First-principles data

Crystal & System & Functional & Remark & Thermochemical threshold at 0 K [eV] \\
\hline
gas-phase ion-pair formation e⁻ + IrCp(CO)(SMe2) → IrCp(SMe2)⁻ + CO⁺ + e⁻ & - & PBE0-D3(BJ)//ωB97X-D3(BJ) & not checked against measurements & 16.49 \\
gas-phase reaction e + MoF → Mo⁺ + F + 2e & - & ωB97M-V//ωB97X-D3(BJ) & not checked against measurements & 11.77 \\
reaction SiH(OH)$_2$(g) + e⁻ → SiH(OH)(g) + OH⁻(g) & - & CCSD(T)//ωB97X-D3(BJ) & not checked against measurements & 2.14 \\
gas-phase dissociative electron attachment e⁻ + TaF5(NCMe) → TaF4(NCMe) + F⁻ & NCMe: acetonitrile & r2SCAN-D4//ωB97X-D3(BJ) & not checked against measurements & 3.02 \\
dissociative ionization of gaseous SiCl$_3$(NiPr$_2$) by electron impact to give SiCl$_3$, rearranged NiPr$_2$⁺ and 2 outgoing electrons & - & B2GP-PLYP-D3(BJ)//ωB97X-D3(BJ) & not checked against measurements & 9.18 \\
gas-phase electron–SiH$_2$(OH) collision process yielding the SiH(OH)⁺ fragment ion, a neutral H atom and 2 free electrons & - & B2GP-PLYP-D3(BJ)//ωB97X-D3(BJ) & not checked against measurements & 10.96 \\
gas-phase electron–NbO$_2$F collision process yielding the NbO$_2$⁺ fragment ion, a neutral F atom and 2 free electrons & - & B2GP-PLYP-D3(BJ)//ωB97X-D3(BJ) & not checked against measurements & 13.74 \\
gas-phase dissociative ionization e⁻ + In(OiPr) → In⁺ + OiPr + 2 e⁻ & - & CCSD(T)//ωB97X-D3(BJ) & not checked against measurements & 9.33 \\
the gas-phase ion-pair formation e⁻ + GeMe3(vinyl) → GeMe3⁺ + C2H3⁻ + e⁻ & - & PBE0-D3(BJ)//ωB97X-D3(BJ) & not checked against measurements & 9.41 \\
gas-phase dissociative electron attachment e⁻ + WF5(OEt) → WF4(OEt) + F⁻ & - & B2GP-PLYP-D3(BJ)//ωB97X-D3(BJ) & not checked against measurements & 1.68 \\
gas-phase dissociative ionization e⁻ + Hf(tBu)(OMe)3 → Hf(OMe)3 + tBu⁺ + 2 e⁻ & - & PBE0-D3(BJ)//ωB97X-D3(BJ) & not checked against measurements & 9.48 \\
the gas-phase dissociative ionization e⁻ + SiMeBr → SiMe + Br⁺ + 2 e⁻ & - & PBE0-D3(BJ)//ωB97X-D3(BJ) & not checked against measurements & 15.59 \\
CrF$_4$ + O⁺ + 2e⁻ channel in the electron ionization of gas-phase CrOF$_4$ & - & r2SCAN-D4//ωB97X-D3(BJ) & not checked against measurements & 16.37 \\
formation of the ReF$_4$⁺/O⁻ ion pair in electron collisions with free ReOF$_4$ molecules & - & ωB97M-V//ωB97X-D3(BJ) & not checked against measurements & 14.40 \\
gas-phase dissociative electron attachment e⁻ + SiMe(OSiH3) → SiMe + SiH3O⁻ & - & ωB97M-V//ωB97X-D3(BJ) & not checked against measurements & 2.26 \\
gas-phase dissociative electron attachment e⁻ + TaO(OMe) → TaO + OCH3⁻ & - & B2GP-PLYP-D3(BJ)//ωB97X-D3(BJ) & not checked against measurements & 3.12 \\
electron-impact fragmentation of AlH$_2$(CF$_3$) gas into the positive ion AlH$_2$⁺ and the negative ion CF$_3$⁻ & - & CCSD(T)//ωB97X-D3(BJ) & not checked against measurements & 8.76 \\
dissociative electron attachment to gas-phase MoCl$_5$(NH$_2$) yielding MoCl$_4$(NH$_2$)⁻ + Cl & - & PBE0-D3(BJ)//ωB97X-D3(BJ) & not checked against measurements & -2.52 \\
neutral pyridine loss from gaseous GaH$_3$(py) upon electron attachment to give GaH$_3$⁻ & py: pyridine & CCSD(T)//ωB97X-D3(BJ) & not checked against measurements & 0.70 \\
gas-phase dissociative ionization e⁻ + n-Si4H10 → SiH3SiH2SiH2SiH2⁺ (rearranged) + H + 2 e⁻ & parent molecule: tetrasilane & ωB97M-V//ωB97X-D3(BJ) & not checked against measurements & 10.11 \\
gas-phase dissociative electron attachment e⁻ + SnCl(OMe) → Sn(OMe) + Cl⁻ & - & CCSD(T)//ωB97X-D3(BJ) & not checked against measurements & 0.64 \\
the gas-phase dissociative electron attachment e⁻ + AlMe(OMe)2 → AlMe(OMe) + OCH3⁻ & - & CCSD(T)//ωB97X-D3(BJ) & not checked against measurements & 3.47 \\
gas-phase electron–ZrH$_3$(SH) collision process yielding the ZrH$_2$(SH)⁺ fragment ion, a neutral H atom and 2 free electrons & - & B2GP-PLYP-D3(BJ)//ωB97X-D3(BJ) & not checked against measurements & 10.13 \\
gas-phase DEA channel In(NCO)$_2$ + e⁻ → In(NCO)⁻ + NCO & - & r2SCAN-D4//ωB97X-D3(BJ) & not checked against measurements & 1.11 \\
the gas-phase dissociative ionization e⁻ + BaS → Ba⁺ + S + 2 e⁻ & - & PBE0-D3(BJ)//ωB97X-D3(BJ) & not checked against measurements & 9.74 \\
gas-phase ion-pair formation e⁻ + GaMeBr → GaMe⁺ + Br⁻ + e⁻ & - & B2GP-PLYP-D3(BJ)//ωB97X-D3(BJ) & not checked against measurements & 6.92 \\
the gas-phase dissociative ionization e⁻ + NEtMe → CH3NCHCH3 + H⁺ + 2 e⁻ & parent molecule: ethylmethylaminyl radical & CCSD(T)//ωB97X-D3(BJ) & not checked against measurements & 14.82 \\
gas-phase dissociative ionization e⁻ + V(NEtMe) → V⁺ + NEtMe + 2 e⁻ & - & r2SCAN-D4//ωB97X-D3(BJ) & not checked against measurements & 9.85 \\
NbO + O⁺ + 2e⁻ channel in the electron ionization of gas-phase NbO$_2$ & - & CCSD(T)//ωB97X-D3(BJ) & not checked against measurements; a large triples correction & 20.15 \\
gas-phase dissociative electron attachment e⁻ + ZrF4(NMe3) → ZrF3(NMe3)⁻ + F & - & ωB97M-V//ωB97X-D3(BJ) & not checked against measurements & 6.49 \\
reaction Sc(SH)$_3$(g) + e⁻ → Sc(SH)$_2$(g) + SH⁻(g) & - & ωB97M-V//ωB97X-D3(BJ) & not checked against measurements & 1.60 \\
gas-phase dissociative electron attachment e⁻ + PEt3 → PEt2⁻ + C2H5 & - & r2SCAN-D4//ωB97X-D3(BJ) & not checked against measurements & 2.03 \\